Task: estimate the r2SCAN result for Mn substituting for Al at the Σ3 (112)[1-10] symmetric tilt grain boundary in CsCl-type RuAl (with 4.59 solute atoms per square nanometre).
Answer: d_min(Mn-Ru) 2.56 Å, d_min(Mn-Al) 2.97 Å, q_Bader(Mn solute) 0.69 e, grain boundary expansion relative to the clean boundary, measured along the boundary normal 0.03 Å and Mn solute magnetic moment 3.24 μB